| crystal | case | functional | remark | C_Q(⁷¹Ga) [MHz] |
|---|---|---|---|---|
| a-InGaZnO4 | Ga atom (bonded to 4 O; 3.89 Å from the defect) at an O vacancy (charge 0; the missing O was bonded to 2 In and 1 Ga; nearest metals In at 1.9 Å, In at 1.9 Å, Ga at 3.0 Å, In at 3.1 Å and Ga at 3.5 Å) | HSE06 on r²SCAN geometries | such values missed their lab check; a learned potential made the glass | 15.8 |